Calculated properties

We ran r2SCAN meta-GGA on Ba$_2$Te$_7$O$_{16}$ (#1) and found that its total magnetic moment per atom is 0.00 μB/atom.
When CaMgSn$_2$Sb$_4$ (#166) is calculated with r2SCAN+rVV10, the total magnetic moment per atom is 0.00 μB/atom.
When CrRu$_3$B$_8$ (#25) is calculated with DFT (PBEsol), the total magnetic moment per atom is 0.00 μB/atom.
We ran r2SCAN+U on Li$_2$Ni$_3$O$_5$ (#12) (remark: the magnetic order is undecided) and found that its total magnetic moment per atom is 0.40 μB/atom.
When Ga$_2$SiTe (#122) is calculated with r2SCAN+rVV10, the total magnetic moment per atom is 0.00 μB/atom.
When NdBiBr (#129) is calculated with r2SCAN+rVV10 (remark: 4f moments left out), the total magnetic moment per atom is 0.00 μB/atom.
We ran r2SCAN meta-GGA on Sc$_2$TiB$_4$N (#166) and found that its total magnetic moment per atom is 0.00 μB/atom.
When Na2ZnTiS4 (I-4) is calculated with r2SCAN meta-GGA, the total magnetic moment per atom is 0.00 μB/atom.
When Rb2Zn5Sb4 (Cmcm) is calculated with HSE06 hybrid DFT, the total magnetic moment per atom is 0.00 μB/atom.
We ran r2SCAN meta-GGA on Ag$_2$AlO$_2$ (#164) and found that its total magnetic moment per atom is 0.00 μB/atom.
We ran r2SCAN meta-GGA on Rb$_2$GdYS$_4$ (#166) and found that its total magnetic moment per atom is 0.00 μB/atom.
When YBiSb$_2$O$_8$ (#13) is calculated with r2SCAN meta-GGA, the total magnetic moment per atom is 0.00 μB/atom.
We ran r2SCAN+rVV10 on HfGaSb (#43) and found that its total magnetic moment per atom is 0.00 μB/atom.
When Cs$_2$SnF$_6$ (cesium hexafluorostannate) (#164) is calculated with r2SCAN meta-GGA, the total magnetic moment per atom is 0.00 μB/atom.
We ran r2SCAN+U on Ni$_7$GeO$_{12}$ (#146) and found that its total magnetic moment per atom is 0.40 μB/atom.
When PbGe$_2$Te$_3$ (#156) is calculated with r2SCAN+rVV10, the total magnetic moment per atom is 0.00 μB/atom.